| formula | symmetry | case | method | remark | result |
|---|---|---|---|---|---|
| Co6Ga5Ge | Cmmm | - | PBEsol+DMFT | - | largest screened d-shell local moment in the paramagnetic phase 0.286 μ_B; largest instantaneous d-shell magnetic moment 1.370 μ_B; quasiparticle mass renormalization 1.574 |
| monoclinic Hf2 S4 Se2 Ta1 | Cm | - | r²SCAN+rVV10 | - | cell volume per atom 22.3 Å^3/atom |
| orthorhombic B2 Nb1 Zr1 | Amm2 | neutral Nb_Zr center, pure-element reservoirs, 28-atom supercell | r²SCAN+D3(BJ)-ATM | - | formation enthalpy -0.14 eV |
| orthorhombic Fe1 Na2 Se2 | Ibam | - | r²SCAN+rVV10 | not the ground state | maximum site-projected spin moment 3.390 μ_B |
| InGaSTe | R3m | sheet, 1 layer | optB88-vdW | - | hole effective mass mh* harmonically averaged over directions 0.201 m0 |
| tetragonal Ge1 O6 Sc1 Ta1 | P42nm | (100)-oriented surface, 7.0 Å thick film | HSEsol | - | calculated Eg^dir 4.419 eV |
| monoclinic Co1 Ni4 Pd3 | C2/m | Zn_Co center, 1/4 substitution | HSE03 | doubtful: the cells may be in different spin or electronic states, so their differences needn't come from the stated change | near-Fermi-level density of states (DOS, window half-width ≈ 0.4 eV) 0.333 states/eV per atom; spin polarisation in the vicinity of the Fermi level -30.52 %; M_tot per cell 23.85 μ_B |
| monoclinic Au1 N1 Sr6 | C2/m | neutral Sr_i center, pure-element reservoirs, 32-atom supercell | HSE06 | doubtful: it includes the strain energy of another functional's geometry | formation enthalpy 1.62 eV |
| cubic O6 Sr2 Ta1 Ti1 | Fm-3m | neutral N_i center, pure-element reservoirs, 30-atom supercell | LDA | doubtful: it includes the strain energy of another functional's geometry | formation enthalpy 6.28 eV |
| tetragonal Cr1 Nb2 Pt9 | P4/mmm | - | PBEsol+DMFT | - | largest screened d-shell local moment in the paramagnetic phase 4.220 μ_B; largest instantaneous d-shell magnetic moment 4.322 μ_B |
| cubic F6 Mg1 Mn1 Tl2 | Fm-3m | S_F center, 1/18 substitution | HSE06 | - | calculated HOMO-LUMO gap 0.000 eV; maximum site-projected spin moment 4.646 μ_B |
| SrMg2Ir2 | I4/mmm | (100) surface, 13.1 Å film | N12 | - | surface energy γ 1.30 J m⁻² |